DFT results

* La2Pd2Pb (space group P4/mbm, #127), Sn substituting for Pb, sublattice concentration 1/6: HSE06 hybrid DFT average DOS within approximately ±0.4 eV of the Fermi level 0.472 states/eV per atom
* Ag3Te (space group I4/mmm, #139): GGA-PBEsol average DOS within approximately ±0.2 eV of the Fermi level 0.251 states/eV per atom
* HfRh6Al5 (space group C2/m), neutral Hf-on-Al antisite (site 2 of 3), 36-atom cell, from the pure elements: optB86b-vdW (remark: doubtful: it includes the strain energy of another functional's geometry) defect formation energy 0.76 eV
* Hf3NbN4 (space group R-3m), (11-20) surface, 7.9 Å film: optPBE-vdW (remark: doubtful: it includes the strain energy of another functional's geometry) specific surface energy 2.75 J/m^2
* GaAlSe3, Sn substituting for Ga in a sheet, 1 in 6: HSE12s computed largest gap near EF 1.364 eV, computed E_LUMO − E_HOMO 0.881 eV, total spin moment ms of the cell 1 μ_B, highest spin magnetic moment among all atomic sites 0.201 μ_B
* NiAu2Zn (space group P4mm, #99): r2SCAN meta-GGA formation energy -0.09 eV per atom
* Pt4Cu3Sn (space group I4/mmm, #139), neutral Cu monovacancy (next to 4 Cu and 8 Pt), 32 atoms per supercell, pure elements as reference: optB88-vdW (remark: doubtful: it includes the strain energy of another functional's geometry) defect formation energy 1.19 eV
* BaRhIrSn2 (space group P4/nmm): GGA-PBEsol formation energy -0.52 eV per atom
* Fe2CoNi4 (space group R3m), Al substituting for Ni (site 3 of 4), 25% Al: GGA-PBEsol average DOS within approximately ±0.4 eV of the Fermi level 1.080 states/eV per atom, degree of spin polarisation around EF -43.97 %, total spin moment ms of the cell 7.896 μ_B, highest spin magnetic moment among all atomic sites 2.539 μ_B
* bct Sn(001) slab (space group I4/mmm, #139), t_film = 6.7 Å: WC (remark: doubtful: it includes the strain energy of another functional's geometry) specific surface energy 0.42 J/m^2; vs expt.: Sn (I41/amd): mean surface energy 0.685 J/m² (solid-vapour, at the melting point)
* Cd4SnS5(110) slab (space group I4/mmm, #139), t_film = 10.9 Å: r2SCAN meta-GGA IP 4.61 eV
* Ti3FeCoIr (space group I4/mmm, #139): PET-OMat-S (machine-learned potential) Hill-averaged shear modulus GH 66.50 GPa, aggregate Young's modulus Y (VRH) 177.4 GPa, max. Γ phonon freq. (computed cell) 293.8 cm^-1, mixing energy relative to Ti3FeIr2 and Ti3FeCo2 in the P4/mmm structure -19.65 meV/atom, Voigt-Reuss-Hill Poisson ratio ν_VRH 0.334, polycrystalline longitudinal sound velocity 5.451 km/s
* ordered Hf0.5Ti0.5Rh3 (space group P4/mmm, #123), Na substituting for Hf, sublattice concentration 1/4: r2SCAN meta-GGA ΔE_sub 4.46 eV
* CaNbO4 (space group P-1, #2): TASK computed energy band gap 3.96 eV
* ScU3Co6Ge2 (space group P3m1, #156): GGA-PBEsol magnetic moment 0.11 μB per atom
* Ta2Ru(001) slab (space group I4/mmm, #139), t_film = 9.7 Å: HISS+SOC computed energy band gap 0.00 eV
* FeZn2 (space group I4_1/amd, #141): GGA-PBEsol bulk modulus K 133 GPa
* La5Ir2O12 (space group C2/m, #12): r2SCAN meta-GGA unit cell dimension a 12.88 Å, unit-cell edge length b 6.213 Å, unit cell dimension c 7.654 Å
* Mg3Sc4Al(110) slab (space group P4/mmm, #123), t_film = 12.3 Å: PET-MAD-S 1.6 (machine-learned potential) specific surface energy 1.21 J/m^2
* Ca6Sn2O (space group Fm-3m): r2SCAN meta-GGA effective mass of electrons 0.13 m_0
* HfIrCoAl(110) slab (space group F-43m, #216), t_film = 6.5 Å: HISS magnetic moment 0.27 μB per atom
* Nb3B2 (space group P4/mbm, #127), Ga substituting for Nb (12-fold site), sublattice concentration 1/18: r2SCAN+SOC average DOS within approximately ±0.4 eV of the Fermi level 0.319 states/eV per atom
* Zr4NbPd3(110) slab (space group P4/mmm, #123), t_film = 7.2 Å: HSEsol average DOS within approximately ±0.2 eV of the Fermi level 0.987 states/eV per atom
* Pd5Au2Te (space group C2/m, #12): HSE06 hybrid DFT average DOS within approximately ±0.4 eV of the Fermi level 0.429 states/eV per atom